| formula | system | theory | remark | result |
|---|---|---|---|---|
| AbbA CbA-stacked antiparallel heterobilayer of MgCl₂ on GaS | sites labeled bottom to top, uppercase for anions and lowercase for cations, strained to the same lattice parameter | rev-vdW-DF2 | not checked against measurements | valence band edge referenced to the upper vacuum level -6.282 eV; E_CBM − E_vac (top side) -3.896 eV |
| an α-In2Se3-type monolayer of AlGaTe3 (Te-Al-Te-Ga-Te from the bottom) | relaxed from a polar start, fourfold metal below and sixfold above | r2SCAN+rVV10 | not checked against measurements; the polar form is unstable; another form is lower than the polar one | valence band maximum at 0.30 of the way from Γ to M relative to the upper vacuum level -5.414 eV; CBM energy at the M point referenced to the top-surface vacuum level -5.029 eV |
| a bilayer of GaSe-type Ga2SSe (Se-Ga-Ga-S from the bottom) on GaSe in AbbA CbbC stacking | sites lettered from the bottom, anions in capitals, strained to a common lattice | LDA | not checked against measurements | valence band edge referenced to the upper vacuum level -5.878 eV; E_CBM − E_vac (top side) -4.223 eV |
| a parallel bilayer of CdI2-type ZnBr2 on PtSe2 in AbC AbC stacking | sites lettered from the bottom, anions in capitals, strained to a common lattice | r2SCAN+rVV10 | not checked against measurements | valence band edge E_v relative to the upper vacuum level (at fractional position 0.10 along the line from Γ to K) -5.787 eV; layer 1 character of the valence-band maximum (bottom layer = 1) 100 %; layer 2 character of the valence-band maximum (bottom layer = 1) 0.00 %; lowest conduction-band energy referred to the vacuum above (at 0.44 of the way from the zone centre to M) -4.177 eV; fraction of the CBM probability density in layer 1 from the bottom 98 %; fraction of the CBM probability density in layer 2 from the bottom 2 % |
| pair of parallel-oriented WGe₂N₄ septuple layers stacked AbBcBbA BcCaCcB from bottom to top | stacking sequence read from the bottom up, capital letters denote anions | rev-vdW-DF2 with spin-orbit coupling | not checked against measurements | valence band edge E_v relative to the upper vacuum level (at fractional position 0.09 along the line from Γ to K) -5.404 eV; layer 1 character of the valence-band maximum (bottom layer = 1) 76 %; layer 2 character of the valence-band maximum (bottom layer = 1) 24 %; CBM at K vs. vacuum (top surface) -4.283 eV; fraction of the CBM probability density in layer 1 from the bottom 0.00 %; fraction of the CBM probability density in layer 2 from the bottom 100 % |
| CuLaP₂Se₆ monolayer, CuInP₂S₆ structure type | polar-start relaxation, P pointing up | LDA | not checked against measurements; another form is lower than the polar one | valence band edge referenced to the upper vacuum level -5.863 eV; E_CBM − E_vac (top side) -4.386 eV |
| bilayer of GaSe-type Ga2SSe (Se-Ga-Ga-S from the bottom) on GaS in AbbA BccB stacking | sites labeled bottom to top, uppercase for anions and lowercase for cations, strained to the same lattice parameter | HSE06 on r2SCAN+rVV10 geometries | not checked against measurements | valence band edge E_v relative to the upper vacuum level (at fractional position 0.17 along the line from Γ to K) -6.519 eV; layer 1 character of the valence-band maximum (bottom layer = 1) 36 %; layer 2 character of the valence-band maximum (bottom layer = 1) 64 %; CBM energy at the M point referenced to the top-surface vacuum level -3.836 eV; fraction of the CBM probability density in layer 1 from the bottom 92 %; fraction of the CBM probability density in layer 2 from the bottom 8 % |
| ZrSSe-on-SnSe₂ bilayer, AbC BcA stacked, with the ZrSSe layer ordered S-Zr-Se upward | sites labeled bottom to top, uppercase for anions and lowercase for cations, strained to the same lattice parameter | rev-vdW-DF2 | not checked against measurements | valence band edge referenced to the upper vacuum level -6.002 eV; E_CBM − E_vac (top side) -5.529 eV |
| HfSSe-on-SnS₂ bilayer, AbC BcA stacked, with the HfSSe layer ordered Se-Hf-S upward | sites labeled bottom to top, uppercase for anions and lowercase for cations, strained to the same lattice parameter | rev-vdW-DF2 with spin-orbit coupling | not checked against measurements | VB edge position at Γ relative to E_vac on the upper side -5.760 eV; layer 1 character of the valence-band maximum (bottom layer = 1) 0.00 %; layer 2 character of the valence-band maximum (bottom layer = 1) 100 %; CBM energy at the M point referenced to the top-surface vacuum level -5.398 eV; fraction of the CBM probability density in layer 1 from the bottom 78 %; fraction of the CBM probability density in layer 2 from the bottom 22 % |
| bilayer of H-MoSeTe (Se-Mo-Te from the bottom) in AbA CaC stacking | stacking sequence read from the bottom up, capital letters denote anions | optB86b-vdW | not checked against measurements | valence band edge referenced to the upper vacuum level -4.330 eV; E_CBM − E_vac (top side) -3.604 eV |
| SnSSe(S-Sn-Se)/HfSe₂ in AbC AbC stacking, SnSSe on top and its atoms listed from the bottom | sites labeled bottom to top, uppercase for anions and lowercase for cations, strained to the same lattice parameter | rev-vdW-DF2 | not checked against measurements | valence band edge referenced to the upper vacuum level -5.528 eV; E_CBM − E_vac (top side) -5.316 eV |
| bilayer of GaSe-type Ga2SeTe (Se-Ga-Ga-Te from the bottom) in AbbA CbbC stacking | stacking sequence read from the bottom up, capital letters denote anions | rev-vdW-DF2 with spin-orbit coupling | not checked against measurements | VB edge position at Γ relative to E_vac on the upper side -4.721 eV; layer 1 character of the valence-band maximum (bottom layer = 1) 100 %; layer 2 character of the valence-band maximum (bottom layer = 1) 0.00 %; Γ-point CB edge position vs. top vacuum level -4.151 eV; fraction of the CBM probability density in layer 1 from the bottom 24 %; fraction of the CBM probability density in layer 2 from the bottom 76 % |
| HfSSe-on-ZrS₂ bilayer, AbC BcA stacked, with the HfSSe layer ordered Se-Hf-S upward | sites labeled bottom to top, uppercase for anions and lowercase for cations, strained to the same lattice parameter | r2SCAN+rVV10 | not checked against measurements | VB edge position at Γ relative to E_vac on the upper side -6.097 eV; layer 1 character of the valence-band maximum (bottom layer = 1) 0.00 %; layer 2 character of the valence-band maximum (bottom layer = 1) 100 %; CBM energy at the M point referenced to the top-surface vacuum level -5.226 eV; fraction of the CBM probability density in layer 1 from the bottom 89 %; fraction of the CBM probability density in layer 2 from the bottom 11 % |
| antiparallel bilayer in AbC AcB stacking made of CdI₂-type ZnCl₂ lying on HfS₂ | sites labeled bottom to top, uppercase for anions and lowercase for cations, strained to the same lattice parameter | LDA | not checked against measurements | valence band edge referenced to the upper vacuum level -6.179 eV; E_CBM − E_vac (top side) -5.368 eV |
| SnS-structured monolayer PbSnSeTe with Sn and Se uppermost and Pb and Te lowermost | relaxed from a polar initial structure | r2SCAN+rVV10 | not checked against measurements; another form is lower than the polar one | minus the ionization energy referenced to the upper vacuum level, with the VBM 0.82 of the way from Γ toward X -4.804 eV; conduction band minimum relative to the vacuum above (at 0.11 of the way from X to S) -3.423 eV |
| a bilayer of MoSSe (S-Mo-Se from the bottom) on MoSSe (Se-Mo-S from the bottom) in AbA BcB stacking | at -4% biaxial strain, sites lettered from the bottom, anions in capitals | rev-vdW-DF2 | not checked against measurements | valence band edge referenced to the upper vacuum level -5.149 eV; E_CBM − E_vac (top side) -4.035 eV |
| bilayer of GaSe-type Ga2SSe (S-Ga-Ga-Se from the bottom) on H-MoTe2 in AbA CaaC stacking | sites labeled bottom to top, uppercase for anions and lowercase for cations, strained to the same lattice parameter | r2SCAN+rVV10 | not checked against measurements | energy of the valence band top at K measured from the vacuum level above -4.883 eV; layer 1 character of the valence-band maximum (bottom layer = 1) 100 %; layer 2 character of the valence-band maximum (bottom layer = 1) 0.00 %; CBM at K vs. vacuum (top surface) -3.852 eV; fraction of the CBM probability density in layer 1 from the bottom 100 %; fraction of the CBM probability density in layer 2 from the bottom 0.00 % |
| parallel GaSe-type AlSe/HfSe₂ heterobilayer (AlSe on top) in AbC/AbbA stacking | sites labeled bottom to top, uppercase for anions and lowercase for cations, strained to the same lattice parameter | LDA | not checked against measurements | valence band edge referenced to the upper vacuum level -5.478 eV; E_CBM − E_vac (top side) -5.153 eV |
| parallel GaSe-type AlSe/ZrS₂ heterobilayer (AlSe on top) in AbC/AbbA stacking | sites labeled bottom to top, uppercase for anions and lowercase for cations, strained to the same lattice parameter | optB86b-vdW | not checked against measurements | valence band edge referenced to the upper vacuum level -5.996 eV; E_CBM − E_vac (top side) -5.290 eV |
| parallel bilayer of Bi2Te3 in AbCaB AbCaB stacking | stacking sequence read from the bottom up, capital letters denote anions | optB86b-vdW | not checked against measurements | valence band edge referenced to the upper vacuum level -5.245 eV; E_CBM − E_vac (top side) -4.527 eV |
| a bilayer of α-In2Se3-type In2S3 (fourfold side down) on α-In2Se3-type In2S3 (fourfold side up) in AcBbA BcCaB stacking | at -4% biaxial strain, sites lettered from the bottom, anions in capitals | rev-vdW-DF2 | not checked against measurements; a layer's own planes slip at some shifts, so it may keep its form only by symmetry | valence band edge referenced to the upper vacuum level -6.933 eV; E_CBM − E_vac (top side) -6.058 eV |
| ML WSe₂ atop polar ML CuBiP₂Se₆ | 2×2-on-1×1 heterostructure, misfit strain in the polar layer, its Cu side in contact, its dipole directed toward WSe₂ | optB86b-vdW | not checked against measurements | valence band edge referenced to the upper vacuum level -5.274 eV; E_CBM − E_vac (top side) -4.301 eV |
| bilayer of MoSiGeN4 (N-Si-N-Mo-N-Ge-N from the bottom) in AbBcBbA BcCaCcB stacking | stacking sequence read from the bottom up, capital letters denote anions | LDA | not checked against measurements | valence band edge referenced to the upper vacuum level -5.897 eV; E_CBM − E_vac (top side) -4.975 eV |